Computed values

According to TASK, the Ga_Si substitutional defect near the amorphous SiO2–amorphous InGaZnO4 interface, model 2 (5.7 Å into the amorphous SiO2 from interface 1, at a site bonded to 4 O) (remark: one site in one model; one charge is only metastable; the same calculation in HSE06 missed its lab check) has a transition level above valence band of amorphous InGaZnO4 (0/-1) of -0.45 eV.